| Compound | Space group | Case | Method | Remark | Result |
|---|---|---|---|---|---|
| reaction H2* + F* → HF* + H* on Mo/Si-terminated tetragonal MoSi2(110) | - | - | harmonic transition-state theory on optB88-vdW//rev-vdW-DF2 | the same calculation in rev-vdW-DF2 missed its lab check on barriers | log10 of the forward rate constant in site⁻¹ s⁻¹ at 200 °C and unit coverages 0.3; log10 of the forward rate constant in site⁻¹ s⁻¹ at 300 °C and unit coverages 2.3; log10 of the forward rate constant in site⁻¹ s⁻¹ at 400 °C and unit coverages 3.8; log₁₀(k_−1/s⁻¹), reverse step, per site with θ = 1 for each reacting adsorbate, T = 300 °C 11.4 |
| bare TiN(100) | - | N atom (bonded to 2 C) of intact adsorbed 1,2,4-triazole, coverage 0.86 per nm² | r2SCAN on r2SCAN+rVV10 geometries | a charge-transfer final state, so the main line may lie higher | Bader charge on N in the core-hole state, including the charge of the hole -1.18 e; adsorbate Bader electron gain in the core-hole state (overstates charge transfer) 0.87 |
| oxidative addition reaction [Ru(tmm)(CO)₂] + CH₃OH → [RuH(CH₃O)(tmm)(CO)₂] in the gas phase | - | tmm: trimethylenemethane | transition-state theory with Eckart tunneling on PBE0-D3(BJ)//ωB97X-D3(BJ) | the same calculation in ωB97M-V missed its lab check on rates; may be far slower at low pressure | log₁₀ of the rate coefficient in cm³ molecule⁻¹ s⁻¹ at 100 °C in the high-pressure limit -27.7; log₁₀ of the rate coefficient in cm³ molecule⁻¹ s⁻¹ at 200 °C in the high-pressure limit -25.0; log₁₀ of the rate coefficient in cm³ molecule⁻¹ s⁻¹ at 300 °C in the high-pressure limit -23.2; log₁₀ of the rate coefficient in cm³ molecule⁻¹ s⁻¹ at 400 °C in the high-pressure limit -21.8 |
| cristobalite-like GeSe₂ | I4̄2d | Ti on the Ge site (Ti_Ge) | G0W0@r2SCAN + r2SCAN+rVV10 relaxation energies | less sure for a partly filled d or f shell; a charge may not be stable; not converged with the cell's size; not checked against measurements | (0/1−) CTL above the VBM 1.92 eV |